{"compound": "Zr3Ti6CN2", "space_group": "C2/m", "system": "+0.8% biaxial strain in the (001) plane", "method": "r²SCAN", "remark": "without LO-TO splitting", "highest phonon wavenumber at q = 0 (without LO–TO splitting) [cm-1]": 645}
{"compound": "VPt5", "space_group": "Cmmm", "system": "on the lattice of TiPt5", "method": "GGA-PBEsol", "remark": "without LO-TO splitting", "highest phonon wavenumber at q = 0 (without LO–TO splitting) [cm-1]": 210}